Simulation summary

| Compound | Space group | Method | Result |
|---|---|---|---|
| tetragonal La4Pt3O8 | I4/mmm, no. 139 | MACE-MPA-0 (machine-learned potential) | shear modulus (Hill average) 23.06 GPa; Young's modulus (Hill average) 65.09 GPa; elastic constant C11 253.8 GPa; elastic constant C12 146.5 GPa; elastic constant C13 64.03 GPa; elastic constant C33 139.2 GPa |
| orthorhombic VCrPt4 | Pmmm, no. 47 | DFT-PBEsol | longitudinal speed of sound in a polycrystal 5.061 km/s; transverse speed of sound in a polycrystal 2.796 km/s; elastic Debye temperature 384.9 K |